Task: estimate the BEEF-vdW result for Ta substituting for W in Nb3WC4 (R-3m) (1 in 4).
Answer: substitution energy -1.7 eV